Computed values

GeAs<sub>2</sub>O<sub>7</sub> (P2<sub>1</sub>, #4) / r²SCAN / magnetization M 0.00 Bohr magnetons per atom
CsCl-type OsSi / r²SCAN / density ρ 14.33 g/cm^3 / cohesive energy per atom 6.70 eV atom⁻¹ / N(E<sub>F</sub>) 0.131 per eV per atom; vs observed: density 13.98 g/cm³ (CsCl type)
RbTbS<sub>2</sub> (R-3m, #166), (10-11) slab / r²SCAN / E<sub>surf</sub> 0.57 J/m^2
TiPd<sub>5</sub>In<sub>4</sub> (Cmmm, #65) / r²SCAN / shear elastic modulus 29 GPa / elastic modulus 82 GPa
Ca<sub>36</sub>SnN<sub>12</sub>Te<sub>17</sub> (C2, #5) / r²SCAN / density ρ 3.92 g/cm^3 / decomposition energy (negative if stable) 22 meV per atom / cohesive energy per atom 4.14 eV atom⁻¹
GaAsO<sub>4</sub> (P2/c, #13) / r2SCAN+rVV10, averaged at 300 K / average hole effective mass 4.67 m_e
FeCo<sub>8</sub> (I4/mmm, #139) / r²SCAN / enthalpy of formation -0.01 eV atom⁻¹
ScNi4In (F-43m), (110) surface, no spin / r²SCAN / E<sub>surf</sub> 1.92 J/m^2
M'-YTaO4 (P2/c) / HSE / high-frequency relative permittivity 4.07 / lowest zone-center optical phonon frequency 116 cm-1 / highest Γ-point phonon frequency including LO–TO splitting 843 cm-1
Y<sub>5</sub>ZnSb<sub>3</sub> (P6<sub>3</sub>/mcm, #193) / r2SCAN+rVV10 / V/N 25.5 Å³/atom
BaNiC<sub>2</sub> (P4/nmm, #129) / GGA-PBEsol / compression modulus 65 GPa
UPt6Ga (Cmmm) / r²SCAN (remark: the magnetic order is undecided) / magnetization M 0.18 Bohr magnetons per atom